At the DFT (r2SCAN) level, rhombohedral MgSc2HfO6 [R3, #146] (remark: signs depend on the cell's orientation) shows a Pockels coefficient (r33) of 2.22 pm/V, a Pockels coefficient (r11) of -1.76 pm/V, a Pockels coefficient (r22) of -1.40 pm/V, a Pockels coefficient (r13) of -1.25 pm/V, a Pockels coefficient (r51) of -1.14 pm/V and a Pockels coefficient (r41) of -0.16 pm/V.